DFT results

normal Ge–Ge bond carrying an added O atom close to the Ge(001)/GeO2 interface, 1.1 Å on the germanium side of interface no. 1 / DFT-r2SCAN (remark: one site in one model; shallow levels aren't counted) / stable charge across the gap of Ge 0.00 e